{"formula": "CsPbBr3(010) [Pnma] deposited on GaAs(110) [F-43m]", "xc": "r2SCAN+rVV10", "work of separation [J/m²]": 0.479, "shortest distance across [Å]": 2.55, "interface dipole [eV]": -0.0434}